Simulation summary

chalcopyrite CdSiAs2 by PET-MAD-S 1.6+D3(BJ) (machine-learned potential) => bulk modulus 67 GPa